When a B1-MgO/B1-ZnO (110) superlattice ((1/1) cation-plane superlattice, fully relaxed to zero stress, SG P4/mmm, pseudocubic setting a ≤ b, single-domain, 0 K, constant strain) is calculated with r2SCAN+rVV10 with its own Born charges and ε∞ (remark: not checked against measurements; r2SCAN+rVV10 misses the rise in permittivity seen in real (Be,Mg)O films), the static κ along the a axis is 14.4, the static dielectric tensor component εbb is 14.4 and the static dielectric constant along c is 14.0.